LC-ωPBE-D3(BJ)/SMD//B3LYP-D4 predicts that the reaction HF + SiH3(GeH3) → GeH2F(SiH3) + H2 in aqueous solution (pure water as a continuum only, non-dissociated solutes at 1 mol/L) (remark: checked against only a few measurements; the continuum hydrates HF too weakly) has a Gibbs energy of reaction at 25 °C of -20.6 kJ/mol.
rev-vdW-DF2 predicts that SiCl3 on the Si-terminated C49-TiSi2(021) surface (a < c < b) (remark: this method missed its lab check) has a formation energy (against HCl(g), SiH4(g) and H2(g)) of -3.22 eV.
r2SCAN gives Si at the (10-13)[1-210] symmetric tilt grain boundary of hcp Ru (1 solute atom per 0.67 nm²) (remark: only its sign was checked against measurements; the host has moments that may be an artifact) a Rice-Wang change in the work of separation per solute atom (negative if embrittling) (solute at its most stable site on either fracture surface) of -0.89 eV and a change in the work of separation per area (solute at its most stable site on either fracture surface) of -0.21 J/m².
r2SCAN + T-matrix and Boltzmann transport predicts that a vanadium atom occupying a Ge lattice site in zinc-blende GeSi in No. 216 (ordered configuration, -1 charge state, 2 unpaired spins, carrier scattering excluded) (remark: this method missed its lab check on dopants that give free carriers; leaves out scattering by the defect's spin or reorientation; the real, disordered material conducts heat much less well) has a threshold defect concentration (lowering the lattice thermal conductivity at 300 K by 10%) of 4.8e+18 cm⁻³ and a threshold defect concentration (lowering the lattice thermal conductivity at 300 K by 50%) of 6.6e+19 cm⁻³.
r2SCAN gives an In atom (neighbours O at 2.04, 2.11, 2.16 and 2.24 Å; H at 1.78 Å; nearest metal In at 3.09 Å; 1.78 Å from the defect) at interstitial H (charge -1; as H on metal; nearest metals In at 1.8 Å, Ga at 1.9 Å, Ga at 2.5 Å, Ga at 2.8 Å and In at 3.8 Å) in a-InGaZnO4 model prepared by cooling at 3 K/ps (remark: not checked against measurements; a learned potential made the glass; usually not the lowest form at this charge; includes a lasting rearrangement of the glass; without the cell's charged background, about 0.2 eV higher per unit of positive charge; with the core hole its sign may differ) an initial-state In 1s binding-energy shift (relative to its element's mean in the defect-free film) of 0.05 eV and an initial-state In 1s binding-energy shift (relative to the same atom without the defect) of -0.23 eV.
optB86b-vdW on r2SCAN geometries gives Fe migration by the vacancy mechanism in NiSi in Pnma (on Ni's site, paired with a vacancy of Ni, axes b < a < c) (remark: not checked against measurements) a solute-vacancy binding energy (positive if they attract) of 0.04 eV.
HSE06 ΔSCF predicts that an O atom (bonded to 1 Si at 1.64 Å and 1 Hf at 1.96 Å with an angle of 127°; 2.0 Å into the amorphous SiO2 from the SiO2/Hf0.5Zr0.5O2 interface nearest the channel's upper face) in a stack of Hf0.5Zr0.5O2/SiO2/Si(001) (remark: atoms' shifts narrowly missed their lab check; one small model of the interface) has a core-level O 1s binding-energy shift (relative to the mean line inside the amorphous SiO2 on the channel's upper face) of -0.72 eV.
RPBE//rev-vdW-DF2 gives the decomposition of adsorbed SiH2Br to adsorbed SiH2 and adsorbed Br on silicon-terminated TiSi(210) (indexed with b < c < a) an activation barrier from the adsorbed reactant of 0.06 eV.
r2SCAN predicts that the fcc Ir(111) / 4 atomic planes of fcc Al(111) / fcc Ir(111) junction (listed from the bottom up, strained by up to 2.5%, close-packed rows parallel, the two leads twinned) (remark: an idealized interface; a layer is distorted or partly rebuilt) has a net Bader charge per area of the lower Ir of -18.7 e/nm², a net Bader charge per area of the Al of 37.4 e/nm² and a net Bader charge per area of the upper Ir of -18.7 e/nm².
r2SCAN+rVV10 predicts that SiCl4 adsorbed on α-quartz SiO2(10-10) with 7.6 vicinal silanols per nm² (adsorbed as the whole molecule, 0.76 per square nanometre) has a shortest nonbonded distance from adsorbate Cl to surface O of 3.27 Å and a largest change in Si-Cl bond length on adsorption of 0.005 Å.
binary-encounter-Bethe (BEB) theory on Hartree-Fock orbitals with an ωB97M-V threshold predicts that gaseous Nb(NtBu)H2 (name: (tert-butylimido)dihydridoniobium) (remark: not checked against measurements; Hartree-Fock's electronic state may differ from DFT's) has a peak total electron-impact ionization cross section of 18.6 Å² and an electron energy at the peak of the ionization cross section of 72 eV.
HSE06 ΔSCF on r2SCAN+rVV10 geometries predicts that a surface O atom (bonded to 3 Hf, and to Hf of the adsorbate; 1.3 Å below the adsorbate-free surface's top heavy atom) beside the adsorbed product of the step O-H* + Hf(OiPr)4 → O-Hf(OiPr)3* + iPrOH on hydroxylated monoclinic HfO2(-111) surface (2.3 terminal OH/nm², 2.3 bridging OH/nm²) (θ = 0.76 nm⁻²) (remark: its lab check passed, but had no case like this; the product may have lower forms) has a core-level O 1s binding energy (from the vacuum level of the adsorbate-free surface, calibrated to one measured line) of 535.25 eV and a core-level O 1s binding-energy shift (relative to the substrate's own line) of 0.05 eV.
r2SCAN+rVV10 predicts that an unsupported (-111) nanosheet comprising 8 cationic layers of m-Hf0.5Zr0.5O2 (P21/c) (4 H2O adsorbed on each side of the slab per 44 Å² cell, alternating Hf and Zr cation planes) (remark: not checked against measurements) has an energy relative to the bulk monoclinic (P21/c) phase and free H2O at 0 K of -68.3 meV per cation.
one-shot HSE06 on r2SCAN+rVV10 orbitals and geometries predicts that a slab model of the tetragonal Hf0.5Zr0.5O2 (101) surface (P42/nmc, free-standing, 6 cation layers) (indexed on a 3.6 × 3.6 × 5.2 Å cell, Hf and Zr in alternate planes, bare, doped with 1 Ti for Hf per 45 Å² cell, dopants in the second cation layer) (remark: not checked against measurements; the k-mesh can miss a band edge) has an ionisation energy (face near the dopants) of 7.90 eV, an ionisation energy (far face) of 7.84 eV, an electron affinity (face near the dopants) of 2.79 eV, an electron affinity (far face) of 2.73 eV and a calculated band gap (counting any surface states) of 5.11 eV.
ωB97M-V//ωB97X-D3(BJ) gives gaseous ReO(NMe2) (name: (dimethylamido)oxorhenium) a ground-state spin multiplicity of 3.
LAK on r2SCAN geometries gives an O atom (bonded to 3 In; to 4 In without the defect; 2.84 Å from the defect) at an O vacancy holding one H (charge +1; as H on metal; the missing O was bonded to 1 In and 3 Zn; nearest metals Zn at 2.0 Å, Zn at 2.1 Å, Zn at 2.4 Å, In at 2.5 Å and In at 3.0 Å) in amorphous InGaZnO_x (In/Ga/Zn molar ratio 3/1/1) (remark: such values missed their lab check; a learned potential made the glass) a quadrupole coupling C_Q of ¹⁷O of 4.08 MHz.
harmonic transition-state theory on r2SCAN+rVV10//rev-vdW-DF2 predicts that AlH2I* dissociation to AlHI* + H* at the (110) surface of molybdenum (remark: the same calculation in rev-vdW-DF2 missed its lab check on barriers; a bond is so stretched that an adsorbate may be little more than its pieces) has a log10 of the forward rate constant in s⁻¹ (200 °C) of 13.0, a log10 of the forward rate constant in s⁻¹ (300 °C) of 13.1 and a log10 of the forward rate constant in s⁻¹ (400 °C) of 13.1.
rev-vdW-DF2 with spin-orbit coupling gives a 4-layer stack of MoS2 in AbA CaC AcA CbC stacking (sites lettered from the bottom, anions in capitals) (remark: not checked against measurements) a share of the conduction band minimum on layer 1 from the bottom of 10 %, a share of the conduction band minimum on layer 2 from the bottom of 40 %, a share of the conduction band minimum on layer 3 from the bottom of 40 % and a share of the conduction band minimum on layer 4 from the bottom of 10 %.
r2SCAN predicts that an O atom (bonded to 3 In and 1 Zn; 2.76 Å from the defect) at an O vacancy (charge 0; the missing O was bonded to 2 In and 1 Zn; nearest metals Zn at 1.7 Å, In at 1.9 Å, In at 2.1 Å, In at 3.3 Å and Zn at 3.5 Å) in amorphous InGaZnO_x (In/Ga/Zn molar ratio 2/1/3) (remark: such values missed their lab check; a learned potential made the glass; it may ionize in a larger cell) has a quadrupole coupling C_Q of ¹⁷O of 2.21 MHz and a field-gradient asymmetry η of 0.44.
HSE06-D3//r2SCAN+rVV10 gives BH3 adsorbed on Si(100)-(2×1), with one OH and one H on each dimer, and every OH on the same side of the row (coverage 0.85 per nm², intact) (remark: not checked against measurements) an adsorption energy (against half a free B2H6 molecule) of -0.11 eV.
scalar-relativistic Hartree-Fock gives a neutral N atom interacting with a neutral Te atom in vacuum (lowest-lying state found, central collision (b = 0), energy in the centre-of-mass frame) (remark: not checked against measurements) a distance of closest approach (at 1 eV) of 1.701 Å, a distance of closest approach (at 3 eV) of 1.569 Å, a distance of closest approach (at 10 eV) of 1.379 Å, a distance of closest approach (at 30 eV) of 1.179 Å, a distance of closest approach (at 100 eV) of 0.919 Å and a distance of closest approach (at 300 eV) of 0.675 Å.
PBEsol ΔSCF on r2SCAN geometries gives an O atom (bonded to 2 Hf at 2.08 to 2.14 Å and 1 Ti at 2.08 Å; 2.5 Å from the defect's centre; 2.0 Å into the monoclinic HfO2(010) from the electrode's outer plane) at an O vacancy (2.0 Å into the monoclinic HfO2(010) from the electrode's outer plane) in a stack of monoclinic HfO2(010) between TiN(001) electrodes with 3.7 more O per nm² (remark: atoms' shifts narrowly missed their lab check; one small model of the interface; a lower structure may be missing; the oxide's binding energies are probably too high) a core-level O 1s binding energy (from the Fermi level, calibrated to one measured line) of 530.48 eV.
r2SCAN on HSE06 geometries gives a vacancy of Si in beta-Si3N4 in P63/m (charge -3, spin 1/2, about Cs symmetry, nucleus: Si with 4 N at 1.66 to 1.76 Å, 3.7 Å from the atom with the most spin, mean of 2 alike) a net spin on the atom (in its Voronoi cell) of 0.009 electrons.
DD-PBE0 on HSE06 geometries gives a Cu atom occupying a Zr lattice site (CuZr) in monoclinic ZrO2 (charge +1, spin 1, about C1 symmetry, nucleus: Zr with 7 O at 2.04 to 2.36 Å, 2.36 Å from the atom with the most spin) (remark: a lower, rearranged state exists) a net spin on the atom (in its Voronoi cell) of -0.016 electrons.